DFT results

Formula, Case, Functional, Remark, Substitution energy [eV]
A15 triniobium aluminide, "substitutional As impurity at the Nb site, site fraction 1/24", SOGGA, doubtful: it includes the strain energy of another functional's geometry, -0.7